{"compound": "tetragonal Co5IrNi2Si4", "space_group": "I-42m, no. 121", "method": "PET-OMat-S (machine-learned potential)", "isotropic shear modulus μ (Hill approximation) [GPa]": 59.52, "Young's modulus E in the Hill approximation [GPa]": 161.2, "highest Gamma-point phonon wavenumber of the calculated cell [cm-1]": 434.1, "energy relative to the composition-weighted average of Ir3NiSi2 and Co3NiSi2 in their P-4m2 forms [meV atom⁻¹]": 4.118, "ν_VRH": 0.354, "longitudinal wave speed cL in a polycrystal [km/s]": 5.808}
{"compound": "tetragonal TiIrNiGe", "space_group": "I-4m2, no. 119", "method": "PET-OMat-S (machine-learned potential)", "isotropic shear modulus μ (Hill approximation) [GPa]": 53.56, "Young's modulus E in the Hill approximation [GPa]": 147.4, "second-order elastic constant C11 [GPa]": 232.3, "second-order elastic constant C12 [GPa]": 198.0, "second-order elastic constant C13 [GPa]": 158.4, "second-order elastic constant C33 [GPa]": 299.0}
{"compound": "Zn3CdO8", "space_group": "R-3", "method": "MACE-MPA-0 (machine-learned potential)", "isotropic shear modulus μ (Hill approximation) [GPa]": 44.30, "Young's modulus E in the Hill approximation [GPa]": 119.4, "highest Gamma-point phonon wavenumber of the calculated cell [cm-1]": 737.7, "energy relative to the composition-weighted average of ZnO2 and CdO2 in their Pa-3 forms [meV atom⁻¹]": 14.41, "ν_VRH": 0.348, "longitudinal wave speed cL in a polycrystal [km/s]": 5.850}
{"compound": "monoclinic TaSi4GeC4", "space_group": "Cm, no. 8", "method": "PET-OMat-S (machine-learned potential)", "isotropic shear modulus μ (Hill approximation) [GPa]": 77.27, "Young's modulus E in the Hill approximation [GPa]": 199.7, "ν_VRH": 0.292, "longitudinal wave speed cL in a polycrystal [km/s]": 7.006, "polycrystalline transverse sound velocity [km/s]": 3.798, "Debye temperature ΘD from the average sound velocity [K]": 538.9}